When the surface reaction cyclo[CH2CH2CH2CH2CH](ads) → cyclo[CH2CH2CH2CHCH](ads) + H(ads) on Pt(111) is calculated with harmonic transition-state theory on rev-vdW-DF2 (remark: this method missed its lab check on barriers), the log10(k_1/s⁻¹), forward step, T = 200 °C is 8.6, the log10(k_1/s⁻¹), forward step, T = 300 °C is 9.4, the log10(k_1/s⁻¹), forward step, T = 400 °C is 9.9 and the 300 °C reverse rate constant per site at unit coverages, log10(k/s⁻¹) is 4.9.
When the reaction Ru(tmm)* → Ru* + tmm* on Al/Ru-terminated RuAl(110) (tmm: trimethylenemethane) is calculated with harmonic transition-state theory on optB88-vdW//rev-vdW-DF2 (remark: the same calculation in rev-vdW-DF2 missed its lab check on barriers), the log10(k_1/s⁻¹), forward step, T = 200 °C is 4.1, the log10(k_1/s⁻¹), forward step, T = 300 °C is 5.7, the log10(k_1/s⁻¹), forward step, T = 400 °C is 6.8 and the 300 °C reverse rate constant per site at unit coverages, log10(k/s⁻¹) is 8.9.
When the reaction NH2* → NH* + H* on Ir(111) precovered with 7.8 NH per nm² (1.03 nm² cell) is calculated with harmonic transition-state theory on RPBE//rev-vdW-DF2 (remark: the layer has a lower arrangement that the search missed; the barrier may be far too high, as the path may not begin at the reactant's lowest pose; the barrier may be too low, as DFT didn't follow the whole path), the log10(k_1/s⁻¹), forward step, T = 400 °C is 0.0.
We ran harmonic transition-state theory on r2SCAN+rVV10//rev-vdW-DF2 on the conversion of Ti(cyclo[CCHCHCHCH])* to Ti* and cyclo[CCHCHCHCH]* on TiN(100) with both N and Ti in the terminating layer (remark: the same calculation in rev-vdW-DF2 missed its lab check on barriers) and found that its log10(k_1/s⁻¹), forward step, T = 200 °C is -20.0, its log10(k_1/s⁻¹), forward step, T = 300 °C is -14.1, its log10(k_1/s⁻¹), forward step, T = 400 °C is -9.9 and its 300 °C reverse rate constant per site at unit coverages, log10(k/s⁻¹) is 9.8.
When the reaction SiH3CH3* → CH3* + SiH3* on Co/Si-terminated CoSi(100) precovered with 1.9 (Cp) per nm² (1.56 nm² cell) is calculated with harmonic transition-state theory on optB88-vdW//rev-vdW-DF2 (remark: the same calculation in rev-vdW-DF2 missed its lab check on clean surfaces' barriers; it may split as it lands), the log10(k_1/s⁻¹), forward step, T = 200 °C is 0.5, the log10(k_1/s⁻¹), forward step, T = 300 °C is 2.5 and the log10(k_1/s⁻¹), forward step, T = 400 °C is 3.9.
When the reaction Ru(acac)2(CO)2* → Ru(acac)2(CO)* + CO* on Ru(0001) precovered with 5.7 NH per nm² (1.59 nm² cell, acac: acetylacetonate) is calculated with harmonic transition-state theory on r2SCAN+rVV10//rev-vdW-DF2 (remark: the same calculation in rev-vdW-DF2 missed its lab check on clean surfaces' barriers; may be too fast, as any rise to the separated fragments isn't counted), the log10(k_1/s⁻¹), forward step, T = 200 °C is 9.3, the log10(k_1/s⁻¹), forward step, T = 300 °C is 9.8 and the log10(k_1/s⁻¹), forward step, T = 400 °C is 10.2.
We ran harmonic transition-state theory on optB88-vdW//rev-vdW-DF2 on I loss from adsorbed cyclo[C(CH3)CH(SiI2)CHCHCH] to give adsorbed cyclo[C(CH3)CH(SiI)CHCHCH] and adsorbed I on Sc/Si-terminated ScSi(010) (axes ordered c < a < b) (remark: the same calculation in rev-vdW-DF2 missed its lab check on barriers) and found that its log10(k_1/s⁻¹), forward step, T = 200 °C is 11.7, its log10(k_1/s⁻¹), forward step, T = 300 °C is 11.9 and its log10(k_1/s⁻¹), forward step, T = 400 °C is 12.1.
We ran harmonic transition-state theory on RPBE//rev-vdW-DF2 on CH3OH(ads) → CH3O(ads) + H(ads) on HfSi(210) (Si termination, b < c < a setting) and found that its log10(k_1/s⁻¹), forward step, T = 200 °C is 8.5, its log10(k_1/s⁻¹), forward step, T = 300 °C is 9.3, its log10(k_1/s⁻¹), forward step, T = 400 °C is 9.8, its 300 °C reverse rate constant per site at unit coverages, log10(k/s⁻¹) is 2.6 and its log10 of the fraction of gas-phase collisions with the surface that lead to reaction at 300 °C is -2.0.
When the reaction TiCpCl3* → TiCpCl2* + Cl* on Al-terminated Al3Ti(110) precovered with 17.1 Al per nm² (lateral cell area: 1.4 nm²) is calculated with harmonic transition-state theory on rev-vdW-DF2 (remark: this method missed its lab check on clean surfaces' barriers; the path may rise further; only an estimate, as no saddle converged; may be too fast, as any rise to the separated fragments isn't counted), the log10(k_1/s⁻¹), forward step, T = 200 °C is 10.4, the log10(k_1/s⁻¹), forward step, T = 300 °C is 10.7, the log10(k_1/s⁻¹), forward step, T = 400 °C is 11.0 and the log10 of the fraction of gas-phase collisions with the surface that lead to reaction at 300 °C is -0.2.
We ran harmonic transition-state theory on RPBE//rev-vdW-DF2 on the elementary step CNH2* + * → CNH* + H* on NiAl(100) with Al termination and found that its log10(k_1/s⁻¹), forward step, T = 200 °C is 4.1, its log10(k_1/s⁻¹), forward step, T = 300 °C is 5.7, its log10(k_1/s⁻¹), forward step, T = 400 °C is 6.8 and its 300 °C reverse rate constant per site at unit coverages, log10(k/s⁻¹) is -3.3.
When the reaction (CH3)3CNH2* → CH3C(CH2)(CH3)NH2* + H* on Rh(111) precovered with 3.0 PF3 per nm² (1.01 nm² cell) is calculated with harmonic transition-state theory on rev-vdW-DF2 (remark: this method missed its lab check on clean surfaces' barriers; may be too fast, as any rise to the separated fragments isn't counted), the log10(k_1/s⁻¹), forward step, T = 200 °C is 4.9, the log10(k_1/s⁻¹), forward step, T = 300 °C is 6.2 and the log10(k_1/s⁻¹), forward step, T = 400 °C is 7.1.
We ran harmonic transition-state theory on r2SCAN+rVV10//rev-vdW-DF2 on the reaction Zr(cyclo[CCHCHCHCH])Cl3* → ZrCl3* + cyclo[CCHCHCHCH]* on Al-terminated D023-ZrAl3(110) (remark: the same calculation in rev-vdW-DF2 missed its lab check on barriers) and found that its log10(k_1/s⁻¹), forward step, T = 200 °C is -2.8, its log10(k_1/s⁻¹), forward step, T = 300 °C is 0.3, its log10(k_1/s⁻¹), forward step, T = 400 °C is 2.4 and its 300 °C reverse rate constant per site at unit coverages, log10(k/s⁻¹) is 8.8.